Calculated properties

Q: What does HSE06 on r2SCAN geometries give for the 36 Zn atoms in amorphous gallium-zinc oxide (1:1 Ga:Zn) (defect-free, quenched sample 2) (remark: such values missed their lab check; a learned potential made the glass)?
A: The ⁶⁷Zn C_Q magnitude averaged over all sites is 23.1 MHz, the site-averaged magnitude of the ⁶⁷Zn NMR quadrupolar coupling C_Q (30 sites with 4 O in the first coordination shell) is 22.7 MHz and the site-averaged magnitude of the ⁶⁷Zn NMR quadrupolar coupling C_Q (5 sites with 5 O in the first coordination shell) is 21.4 MHz.

Q: What does HSE06 give for Cuᵢ migration in bixbyite In₂O₃ in Ia3̄ (path: the lowest for long-range travel, charge +2) (remark: a rival form or path lies close; the supercell may bias an open shell's anisotropy; not checked against measurements)?
A: The strain derivative of the migration barrier for biaxial strain in the (001) plane (tensile positive), minimum over orientations is -68 meV/%, the biaxial strain sensitivity of the activation energy for migration, (001) plane, tension positive, signed maximum over orientations is -38 meV/%, the min. dE_m/dε over orientations (uniaxial stress ∥ [110], tensile ε > 0) is -41 meV/% and the upper limit over orientations of the slope of hopping barrier versus tensile strain, uniaxial loading along [110] is -3 meV/%.

Task: estimate the optB88-vdW//rev-vdW-DF2 result for the reaction of adsorbed HCl with adsorbed O to give adsorbed OH and adsorbed Cl on the (111) surface of Al₃Sc terminated by both Al and Sc (remark: not checked against measurements).
Answer: reaction energy relative to isolated adsorbed species, without coadsorbate interactions -0.66 eV

Q: What does HSE06-D3(BJ)//r2SCAN+rVV10 give for the etch step *Zr + *OH + HF(g) → *Zr-F + H2O(g) (HF turning OH into H2O) on hydroxylated monoclinic ZrO2(001), with 7.5 bridging OH per nm² (1.07 nm² cell) (remark: not checked against measurements)?
A: The activation energy from the adsorbed state is 0.07 eV, the TS energy relative to separated reactants is -0.41 eV and the reverse reaction barrier with the products still adsorbed is 0.41 eV.

Q: What does transition-state theory on HSE06-D3(BJ)//r2SCAN+rVV10 give for the reaction O-H* + MoOCl4 → O-MoOCl3* + HCl at a full inhibitor layer of ethanol (bound by EtOH + OH* → C2H5O* + H2O; 3.4 per nm²), less one molecule per cell, on a-SiO₂ slab with 4.1 surface OH per nm² (1.45 nm² cell, gas at 10 Pa) (remark: not checked against measurements; an unconfirmed saddle; one patch of a glass that a learned potential made; the separated products may be too high; the slab has a lower form; with estimated vibrations)?
A: The log10 of net reaction events per site per second at 250 °C, disregarding competing reactions is 1.0, the log10 of net reaction events per site per second at 400 °C, disregarding competing reactions is 0.5 and the log10 of net reaction events per site per second at 550 °C, disregarding competing reactions is 0.2.

Q: What does transition-state theory on r2SCAN+rVV10 give for bis(cyclopentadienyl)ruthenium adsorbed on a full inhibitor layer of butanal (bound by butanal → C4H7O* + ½ H2; 3.8 per nm²) on bare Ru(0001) (1.57 nm² cell, gas at 10 Pa) (remark: not checked against measurements; with estimated vibrations)?
A: The log10 of the equilibrium fractional coverage by the intact molecule at 250 °C, ignoring reactions is -6.2.

Q: What does r2SCAN give for an O atom (bonded to 1 In, 1 Ga and 1 Zn; 3.92 Å from the defect) at an O vacancy holding one H (charge -1; as H on metal; the missing O was bonded to 2 In and 1 Ga; nearest metals Zn at 1.7 Å, In at 2.0 Å, In at 2.5 Å, Zn at 3.0 Å and Ga at 3.5 Å) in a-InGaZnO₄ (cooling rate 270 K/ps) (remark: such values missed their lab check; a learned potential made the glass; it may ionize in a larger cell; metals trap two of the electrons, and in HSE06 such forms are almost never as stable as charge +1)?
A: The C_Q(¹⁷O) is 4.20 MHz and the quadrupolar asymmetry is 0.37.

Task: estimate the r2SCAN result for an In atom (bonded to 5 O; 2.47 Å from the defect) at an O vacancy holding one H (charge -1; as H on metal; the missing O was bonded to 3 In and 1 Zn; nearest metals In at 1.7 Å, Zn at 2.1 Å, In at 2.5 Å, In at 2.6 Å and In at 3.4 Å) in amorphous 5:1:3 indium-gallium-zinc oxide (remark: not checked against measurements; a learned potential made the glass; it may ionize in a larger cell; metals trap two of the electrons, and in HSE06 such forms are almost never as stable as charge +1; without the cell's charged background, about 0.2 eV higher per unit of positive charge; with the core hole its sign may differ).
Answer: ΔEB(In 1s, initial state) with respect to the pristine-film In average -0.25 eV and initial-state ΔBE(In 1s) vs. the same atom without the defect -0.40 eV

Q: What does r2SCAN+rVV10 give for polar o-HfO₂ with 6.25% of the cations replaced by Si ((001) film at 0% biaxial strain, one quasi-random Hf30Si2O64 cell, uniform polarization reversal with the polar and spacer layers swapping roles) (remark: not checked against measurements)?
A: The polarization reversal barrier is 25.0 meV per formula unit, the ΔE(reversed − initial), same dopant site occupancy is 0.0 meV per formula unit and the Ps along c (ΔP/2) is 39.7 μC/cm².

Task: estimate the r2SCAN+rVV10 result for an F atom (bonded to Ir of the surface; accepting an H bond from O) of reacted HF (split into F (on Ir) and H (on O)) on Ir(111), with a quarter layer of O in fcc hollows (2×2) (coverage 0.98 per nm²) (remark: other products may be lower).
Answer: adsorbate–substrate bond distance d(F–Ir) 2.00 angstrom, H···A hydrogen-bond length (accepted from O) 1.61 angstrom and height z (z = 0 at the top heavy atom of the adsorbate-free surface) 0.7 angstrom

Task: estimate the r2SCAN+rVV10 result for monoclinic (P21/c) ZrO2 with Ba on 6.25% of the cation sites and compensating vacancies on 3.12% of the O sites (clamped to the polar phase's (001) plane at 0% biaxial strain, in its own lowest orientation, one quasi-random Zr30Ba2O62 cell).
Answer: effective coordination number around Ba 5.9, mean bond length of barium atoms 2.579 angstrom, effective coordination number around Zr 6.5, mean bond length of zirconium atoms 2.137 angstrom, effective coordination number around O 3.2 and mean bond length of oxygen atoms 2.138 angstrom

Q: What does transition-state theory on rev-vdW-DF2//r2SCAN+rVV10 give for the reaction Mo(PhEt)2 → C16H19Mo* + H* (by C-H scission; Mo(PhEt)2 = bis(ethylbenzene)molybdenum) at a full inhibitor layer of acetylacetone (enol) (bound by Hacac → C5H7O2* + ½ H2; 3.3 per nm²) on bare Mo(110) surface (1.54 nm² cell, gas at 10 Pa) (remark: not checked against measurements; with estimated vibrations)?
A: The log10 of the rate constant from the adsorbed state in s⁻¹ at 250 °C is -7.4.

Task: estimate the RPBE//rev-vdW-DF2 result for atomic Ni adsorbed on Al/Ni-terminated NiAl(110) precovered with 6.4 O per nm² (0.94 nm² cell) (remark: the same calculation in rev-vdW-DF2 missed its lab check on clean surfaces; the search may have missed a lower arrangement of the layer).
Answer: ΔE_form vs. Ni(s) 0.92 eV and ΔΔE_ads vs. clean surface (positive = weaker binding) 0.06 eV

Q: What does DD-RSH-CAM give for a Ni-on-Y substitution (Ni(Y)) in monoclinic YAl₃N₄ in Cm (an ordered alloy) (remark: this method missed its lab check on levels)?
A: The no-phonon line energy for electron trapping by the defect in charge state 0 is 2.41 eV, the reorganization energy for electron capture by the q = 0 defect is 0.80 eV, the mean phonon energy ħω for electron capture at q = 0 is 85 meV, the HR factor S, lower limit (e⁻ capture, charge state 0) is 9.4, the classical electron capture barrier ΔEb (initial charge 0) is 0.81 eV and the peak emission energy Eem for electron capture at charge 0 (if radiative) is 1.61 eV.

Task: estimate the r2SCAN+rVV10 result for the reaction O-[C3H9Si]* + Hf(NMe2)4 → O-Hf(NMe2)3* + [C3H9Si]NMe2 (Hf(NMe2)4 = tetrakis(dimethylamido)hafnium) at a full inhibitor layer of (dimethylamino)trimethylsilane (bound by SiMe3(NMe2) + H* → SiC3H9* + C2H7N; 2.5 per nm²), less one molecule per cell, on a-HfO₂ slab with 6.7 surface OH per nm² (1.19 nm² cell) (remark: not checked against measurements; from a constrained structure, not a true saddle; one patch of a glass that a learned potential made; other bonds change too).
Answer: TS energy relative to separated reactants 0.44 eV and activation barrier from the adsorbed state 1.48 eV

Task: estimate the RPBE//r2SCAN+rVV10 result for the etch step *CuCl + *Cl → CuCl2(g) (the Cu is an adatom, and takes Cl from the terrace) on Cu(100) + 3.9 Cl nm⁻² (terrace) (1.01 nm² cell) (remark: not checked against measurements; a higher saddle may lie on the way).
Answer: reaction barrier 0.08 eV and reverse reaction barrier with the products still adsorbed 0.36 eV

Q: What does HSE06-D3(BJ)//r2SCAN+rVV10 give for the etch step (*Ge)(*Si)SiF2 → the surface without it + SiF2(g) (SiF2 leaving; once the site has reacted with 1 F2; Ge in place of one of the site's Si neighbours) on Si(100)-(2×1):F with one F on each dimer atom (1.18 nm² cell) (remark: not checked against measurements)?
A: The E_rxn to the adsorbed product state is 2.69 eV.

Q: What does RPBE give for CO on unpassivated, bare Ti(0001) (coverage 0.84 per nm², intact) (remark: the same calculation in r2SCAN+rVV10 missed its lab check; the slab's magnetism is unchecked)?
A: The E_ads (negative for stable adsorption) is -2.70 eV.

Task: estimate the rev-vdW-DF2 result for Al(N(CH₃)₂)2Cl* dissociation to Al(N(CH₃)₂)Cl* + N(CH₃)₂* on the Al/Ir termination of IrAl(110).
Answer: transition-state Al–N bond length for the bond being broken 3.03 angstrom, imaginary frequency of the transition state (magnitude, rigid slab) 143 1/cm, total net Bader charge of the adsorbed species in the TS geometry -0.19 e and ΔZPE‡ (forward) -0.06 eV

Task: estimate the r2SCAN result for Si3Ge (P-4m2) with Sb on 3.12% of the Ge sites (3.8×10²⁰ cm⁻³) (ordered alloy, periodic array of neutral dopants, at the undoped r2SCAN lattice, no spin-orbit coupling) (remark: not checked against measurements).
Answer: impurity scattering potential for electrons (rms matrix element times cell volume) at q = 0.57 Å⁻¹ and 0.21 eV from the conduction band edge 3 eV Å³

Task: estimate the RPBE//r2SCAN+rVV10 result for the reaction OH* + H2 → H* + H2O on native-oxide model for ruthenium consisting of a disordered RuO₂ layer on Ru(0001) with 3.8 OH per square nanometre (1.57 nm² cell) (remark: not checked against measurements; its electronic state is in doubt; one patch of a glass that a learned potential made).
Answer: reaction energy before product desorption, relative to the separated reactants -0.38 eV, energy of the separated products relative to the separated reactants 0.23 eV and by-product desorption energy 0.61 eV

Q: What does LDA give for wurtzite GaN alloyed with Zn and Zr at 8.33% and 8.33% of the cation sites, respectively (stress-free, one quasi-random Ga40Zn4Zr4N48 cell) (remark: not checked against measurements)?
A: The unit-cell edge length a is 3.197 angstrom and the c-axis lattice parameter is 5.156 angstrom.

Task: estimate the r2SCAN on HSE06 geometries result for a complex of an As monovacancy and a H interstitial (V(As)–Hᵢ) in zinc-blende GaAs (charge -1, spin 1/2, about C1 symmetry, nucleus: As with 4 Ga at 2.44 to 2.48 Å, 2.48 Å from the atom with the most spin) (remark: this charge is never the stable one; the isotropic part lacks core polarization; in a test radical the isotropic part was over 25% off the all-electron value).
Answer: ⁷⁵As isotropic hyperfine coupling constant a_iso 132 MHz and axial hyperfine interaction parameter b for ⁷⁵As (where A∥ = a + 2b) 16.6 MHz

Q: What does scalar-relativistic Hartree-Fock give for a pair of neutral Pt and Pb atoms in vacuum (lowest electronic state found, relative to the separate atoms) (remark: not checked against measurements)?
A: The pair potential V(r) at r = 0.45 Å is 8303.4 eV, the pair potential V(r) at r = 0.5 Å is 5775.4 eV, the pair potential V(r) at r = 0.6 Å is 3039.1 eV, the pair potential V(r) at r = 0.7 Å is 1720.0 eV, the pair potential V(r) at r = 0.8 Å is 1015.8 eV and the pair potential V(r) at r = 0.9 Å is 621.4 eV.